monoclinic NaPaBrCl₄ (space group C2/m)
functional: r2SCAN+rVV10 shifted to the HSE06 gap
n(0): 1.66
high-frequency dielectric constant ε_∞: 2.75
RI at 589 nm: 1.68
zero-frequency electronic birefringence Δn(0): 0.039
Δn at 589 nm: 0.043
V_d: 38

monoclinic KNaZnS₂ (space group C2/c)
functional: r2SCAN+rVV10
b-axis hole effective mass: 1.3 mₑ
hole effective mass at 15° from the a axis: 1.7 mₑ
hole mass 15° off the ab-plane normal: 3.5 mₑ

orthorhombic Sr₂MgPd₂Al (space group Ibam)
functional: r2SCAN
4d orbital population per Pd atom (occupied states): 9.6
DOS-weighted average of E − E_F over occupied Pd 4d states: -3.25 eV
3p orbital population per Al atom (occupied states): 2.4
DOS-weighted average of E − E_F over occupied Al 3p states: -2.96 eV

hexagonal HfZrCSe (space group P6₃mc)
functional: r2SCAN
imaginary dielectric function ε_2 (interband only) at 3 eV: 7.7
imaginary dielectric function ε_2 (interband only) at 5 eV: 10

monoclinic CsHSO₄
functional: r2SCAN
band gap E_g neglecting spin-orbit coupling (r2SCAN): 6.35 eV

tetragonal CuZnAl₄ (space group I4₁/amd)
functional: r2SCAN
Cu 3d projected DOS at the Fermi level (states/eV per Cu atom): 0.054
Zn 3d projected DOS at the Fermi level (states/eV per Zn atom): 0.013
Al 3p projected DOS at the Fermi level (states/eV per Al atom): 0.23

trigonal Cs₃Cd₂MnBr₉ (space group P-3m1)
functional: r2SCAN+U+rVV10
magnetization M: 0.00 Bohr magnetons per atom

Sc3HfZn4 (space group P4/mmm)
functional: r2SCAN
cell volume per atom: 18.2 Å³ per atom

cubic K₃MnO₄ (space group P2₁3)
functional: HSE06
maximum absolute local magnetic moment on Mn (atomic-sphere integration): 1.56 μ_B

cubic Ba₄BiTe₃ (space group Pm-3m)
functional: r2SCAN+rVV10
imaginary dielectric function ε_2 (interband only) at 0.5 eV: 2.3
imaginary dielectric function ε_2 (interband only) at 0.75 eV: 0.34
imaginary dielectric function ε_2 (interband only) at 1 eV: 0.83
imaginary dielectric function ε_2 (interband only) at 1.25 eV: 1.1
imaginary dielectric function ε_2 (interband only) at 1.5 eV: 0.66
imaginary dielectric function ε_2 (interband only) at 2 eV: 1.6

orthorhombic Pd₁₄PtSe (space group Amm2)
functional: r2SCAN
Bader partial charge averaged over Pd sites: 0.01 e
Bader partial charge averaged over Pt sites: -0.22 e
Bader partial charge averaged over Se sites: 0.06 e

rhombohedral FrCeSe₂ (space group R-3m)
functional: r2SCAN+rVV10
electron effective mass in the ab plane: 3.3 mₑ
effective mass of electrons along the crystallographic c axis: 3.8 mₑ